First-principles data

La substituting for Hf in Hf₃Zn₃N in Fd3̄m (1 of 12 replaced) was studied in r2SCAN+SOC (remark: doubtful: it includes the strain energy of another functional's geometry), where its energy of substitution equals 1.8 eV.
Within MS-B86bl, K substituting for Sr (7-fold site) in Sr₄HgPb₂ in R3̄m (1 of 16 replaced) (remark: doubtful: it includes the strain energy of another functional's geometry) is found to have an energy of substitution of 1.4 eV.
Ga substituting for Zn in LaAu₄ZnAl₂ in R3̄m (1 of 4 replaced) was studied in r2SCAN+D3(BJ), where its energy of substitution equals 0.4 eV.
Within r2SCAN+rVV10, Cd substituting for In in Ag₇In in Fm3̄m (1 of 4 replaced) (remark: doubtful: it includes the strain energy of another functional's geometry) is found to have an energy of substitution of 0.0 eV.
Within r2SCAN, Hg substituting for Al in LiAlO2 in I41/amd (1 in 10) is found to have an energy of substitution of 10.7 eV.
Within MACE-MPA-0 (machine-learned potential), As substituting for Se in a sheet of Bi₂S₂Se (1 of 7 replaced) is found to have an energy of substitution of 1.3 eV.
Within r2SCAN, Sc substituting for Ca in CaAl₂O₄ in P2₁/m (1 of 4 replaced) is found to have an energy of substitution of 1.6 eV.
Sn substituting for Ga in In₂GaSb₃ in C2/m (1 of 4 replaced) was studied in LDA (remark: doubtful: it includes the strain energy of another functional's geometry), where its energy of substitution equals -0.1 eV.
Within PET-OMAD-S (machine-learned potential), Ag substituting for Mg in SrMg2AuGa in I4mm (1 in 10) is found to have an energy of substitution of 0.2 eV.
Within r2SCAN, N substituting for O (next to 2 Cu) in Ba₂CuO₃ in Immm (1 of 15 replaced) is found to have an energy of substitution of 4.3 eV.
Within r2SCAN, Au substituting for Si in cubic perovskite SrSiO₃ (1 of 8 replaced) is found to have an energy of substitution of 10.7 eV.
Within PET-OMat-S (machine-learned potential), Ca substituting for Mg (10-fold site) in Mg₅YPt in Cmcm (1 of 30 replaced) is found to have an energy of substitution of 0.1 eV.
Within SevenNet-l3i5 (machine-learned potential), Al substituting for Mn in L12 MnPt₃ (1 of 8 replaced) is found to have an energy of substitution of -1.0 eV.
Ir substituting for Rh in a sheet of RhSbS₃ (1 of 8 replaced) was studied in r2SCAN+rVV10, where its energy of substitution equals 0.4 eV.
Within PBEsol, Cu substituting for Zn (4-fold site) in KZn₄P₃ in R3̄m (1 of 16 replaced) is found to have an energy of substitution of 0.3 eV.
Zr substituting for Mo in MoP in P3m1 (1 of 18 replaced) was studied in AM05 (remark: doubtful: it includes the strain energy of another functional's geometry), where its energy of substitution equals -0.7 eV.
H substituting for O (6-fold site) in SrCu₂O₃ in Pmmn (1 of 24 replaced) was studied in r2SCAN, where its energy of substitution equals 2.8 eV.
Within r2SCAN+D3(BJ), Se substituting for N in Ta₃Zn₂N in P4₁32 (1 of 4 replaced) is found to have an energy of substitution of 4.7 eV.
Ag substituting for Pt in Pt₂B in P6₃/mmc (1 of 16 replaced) was studied in r2SCAN, where its energy of substitution equals 0.5 eV.
Within PBEsol, Mn substituting for Mg (next to 4 In and 8 Mg) in ordered Mg₃In₀.₅Al₀.₅ in P4/mmm (1 of 24 replaced) is found to have an energy of substitution of 1.0 eV.
Within PET-OMat-S (machine-learned potential), Ga substituting for Co (next to 4 Al and 4 Hf) in HfCo₃Al₂ in P3̄m1 (1 of 18 replaced) is found to have an energy of substitution of 1.2 eV.
Zn substituting for Cu in HfCuSn in P31m (1 in 9) was studied in SOGGA (remark: doubtful: it includes the strain energy of another functional's geometry), where its energy of substitution equals 0.4 eV.
Within optB88-vdW, Pb substituting for Al in Zr₃CuAl₃Si₂ in P31m (1 of 9 replaced) (remark: doubtful: it includes the strain energy of another functional's geometry) is found to have an energy of substitution of 2.7 eV.
Within r2SCAN, As substituting for Sn (5-fold site) in LaNiAuSn₂ in Cmme (1 of 12 replaced) is found to have an energy of substitution of -0.3 eV.